Calculated properties

We ran r2SCAN on an In atom (bonded to 5 O; 3.31 Å from the defect) at an O vacancy (charge +2; the missing O was bonded to 3 Ga; nearest metals Ga at 1.6 Å, Ga at 2.4 Å, Ga at 3.1 Å, In at 3.3 Å and Ga at 3.6 Å) in amorphous oxide of In and Ga in the atomic ratio 1:5 (remark: not checked against measurements; a learned potential made the glass; includes a lasting rearrangement of the glass; without the cell's charged background, about 0.2 eV higher per unit of positive charge; with the core hole its sign may differ) and found that its initial-state In 1s binding-energy shift (relative to its element's mean in the defect-free film) is 0.12 eV and its initial-state In 1s binding-energy shift (relative to the same atom without the defect) is 0.33 eV.